Computed values

PBEsol run on ScGaAlN3 [P3m1] (remark: without LO-TO splitting) finished: highest-frequency Γ mode without LO–TO splitting = 704 cm^-1
PBEsol run on hR3-calcium disilicide, -2.4% uniaxial strain along [11-20] finished: electron MFP at 300 K = 13.88 nm